Simulation summary

WTiMo2S8 (P-6m2), neutral Ar interstitial, 36-atom cell by r2SCAN+D3(BJ) -> D(E) averaged from about 0.4 eV below to about 0.4 eV above EF 0.157 states/eV per atom
TiMo₃S₈ (P6̄m2), neutral interstitial sulfur, 36-atom simulation cell by LDA -> D(E) averaged from about 0.4 eV below to about 0.4 eV above EF 0.173 states/eV per atom